| Crystal | System | Theory | Remark | Combined infrared band strength of their stretches following the step, for polarisation normal to the surface [km/mol] |
|---|---|---|---|---|
| OH-terminated α-cristobalite SiO2(101) with 4.9 single Si-OH groups per nm² | those unreacted O-H bonds that were held in place (2 per cell) around the step Zn-O-H* + HfCl4 → Zn-O-HfCl3* + HCl (earlier: ZnMe2 binds at O-H and loses Me as CH4, then H2O replaces the grafted group's Me with OH, releasing CH4), 1.6 nm² cell | finite-field PBEsol | not checked against measurements; the product may have lower forms; each bond is taken as a local mode | 14 |